With r2SCAN, we obtain for manganese at the molybdenum position (MnMo) in MoRh4 (space group C2/m) (1 in every 6 substituted) an electronic density of states near the Fermi level (within about 0.4 eV) of 1.065 states/eV per atom, a degree of spin polarisation around EF of 0.75 %, a net spin magnetization integrated over the cell of 4.056 Bohr magnetons and a maximum spin magnetic moment on a single atom of 3.901 Bohr magnetons.
With TM, we obtain for Ta4VCrC4 (space group R-3m) an electronic density of states near the Fermi level (within about 0.4 eV) of 0.465 states/eV per atom, a degree of spin polarisation around EF of 26.87 % and a maximum spin magnetic moment on a single atom of 1.920 Bohr magnetons.
With BEEF-vdW, we obtain for Fe2Rh8Zn2SnPb3 (space group I4/mmm) an electronic density of states near the Fermi level (within about 0.4 eV) of 0.631 states/eV per atom, a degree of spin polarisation around EF of -51.06 % and a maximum spin magnetic moment on a single atom of 3.085 Bohr magnetons.
With r2SCAN+D3(BJ), we obtain for Cu4Zn3 (space group C2/m) an electronic density of states near the Fermi level (within about 0.4 eV) of 0.259 states/eV per atom.
Calculations on neutral nickel on the selenium site (NiSe) (next to 2 Ni and 2 Pd) in Pd2NiSe4 (space group Imma) (supercell of 28 atoms) with PBEsol yield an electronic density of states near the Fermi level (within about 0.4 eV) of 0.564 states/eV per atom.
Calculations on a neutral Al-on-Rh antisite (site 1 of 3) in La2Rh4Ga3Al (space group P-4m2) (30-atom cell) with PBEsol yield an electronic density of states near the Fermi level (within about 0.4 eV) of 0.633 states/eV per atom.
With r2SCAN, we obtain for titanium at the zirconium position (TiZr) (13-fold site) in Zr6RuBi2 (space group P31m) (1 in every 18 substituted) an electronic density of states near the Fermi level (within about 0.4 eV) of 0.872 states/eV per atom.
Calculations on iron at the nickel position (FeNi) (next to 3 Ge and 3 Si) in Pt4Ni4Ge5Si3 (space group Cm) (1 in every 8 substituted) with r2SCAN-L yield an electronic density of states near the Fermi level (within about 0.4 eV) of 0.323 states/eV per atom.
With r2SCAN, we obtain for a neutral hafnium monovacancy (VHf) in HfIr2Zn (space group Fm-3m) (supercell of 32 atoms) (remark: doubtful) an electronic density of states near the Fermi level (within about 0.4 eV) of 0.295 states/eV per atom.
Calculations on lanthanum at the strontium position (LaSr) in SrPdIn4 (space group P21/m) (1 in every 4 substituted) with r2SCAN yield an electronic density of states near the Fermi level (within about 0.4 eV) of 0.358 states/eV per atom.
With r2SCAN, we obtain for B2 VRu (space group Pm-3m) an electronic density of states near the Fermi level (within about 0.4 eV) of 1.558 states/eV per atom.
Calculations on silver at the indium position (AgIn) in Mg5PdIn (space group P4/mmm) (1 in every 4 substituted) with r2SCAN+SOC yield an electronic density of states near the Fermi level (within about 0.4 eV) of 0.359 states/eV per atom.